Calculated properties

With optB88-vdW//r²SCAN+rVV10, we obtain for the reaction [C4H7O2]* + HfCl4 → Cl* + [C4H7O2]HfCl3* at a full inhibitor layer of butanoic acid (bound by nPrCOOH → C4H7O2* + ½ H2; 6.3 per nm²), less one molecule per cell, on clean (0001) surface of ruthenium (1.57 nm² supercell) (remark: not checked against measurements; from a constrained structure, not a true saddle; the top may be a constrained point on the way into the layer) an apparent barrier (transition state vs. separated reactants) of 1.31 eV.